Cu5InAl4 (P4/mmm) by r2SCAN+SOC → E_form -0.11 eV/atom
BaAu₂SnSe₄ (I222, orthorhombic) by PET-OMat-S (machine-learned potential) → E_form -0.72 eV/atom
ordered Rb₀.₅K₀.₅NbO₃ (I4mm, tetragonal) by r2SCAN → E_form -2.73 eV/atom
W₂AlSi₃ (P4mm, tetragonal) by PET-OMat-S (machine-learned potential) → E_form -0.28 eV/atom
KAgTl₂O₂ (Cm, monoclinic) by r2SCAN → E_form -0.69 eV/atom
BaGa₂Te₄ (Cccm, orthorhombic) by HSE06 → E_form -0.95 eV/atom
CaIrGe₂ (R3̄m, rhombohedral) by OFR2 → E_form -0.53 eV/atom
WPt2Ni (Pmmm) by PET-OMat-S (machine-learned potential) → E_form -0.23 eV/atom
CsInC₂S₆ (R3̄, rhombohedral) by r2SCAN → E_form -0.28 eV/atom
Hf₂NbNi₆Ga₃ (Immm, orthorhombic) by SevenNet-l3i5 (machine-learned potential) → E_form -0.50 eV/atom
V₂PdAsS₄ (P3̄m1, trigonal) by PET-MAD-S 1.6 (machine-learned potential) → E_form -0.77 eV/atom
CsInS₂ (I4/mcm, tetragonal) by PBEsol → E_form -0.95 eV/atom